Computed values

compound; system; method; remark; difference in average electron barrier height of the two interfaces (polarization up minus down) [eV]; net energy change on reversing the polarization from down to up [J/m2]
a shorted capacitor of polar (Pca21) Hf0.5Zr0.5O2 (111) between Ru(0001) electrodes; 6 cation planes thick, ordered alloy, hcp Ru strained to fit the film, abrupt single-domain model, polarization counted from cubic fluorite, with Ta in place of all the outermost cations and 1/2 O added for each outermost cation at its top interface; PBEsol on r²SCAN+rVV10 geometries; not checked against measurements; -0.11; -0.48
short-circuited W(110)/Pca2_1-Hf0.5Zr0.5O2(001)/W(110) heterostructure; 8 cation planes thick, ordered alloy, bcc W strained to fit the film, abrupt single-domain model, polarization counted from cubic fluorite, with Al in place of all the outermost cations and 1/2 O removed for each outermost cation at its top interface; RPBE on r²SCAN+rVV10 geometries; not checked against measurements; -0.61; -0.24